Computed values

According to PBE0-D3(BJ)//ωB97X-D3(BJ), the gas-phase dissociative ionization e⁻ + GaEtCl → GaCl⁺ + C2H5 + 2 e⁻ (remark: not checked against measurements) has a 0 K thermochemical limit for the reaction of 10.53 eV.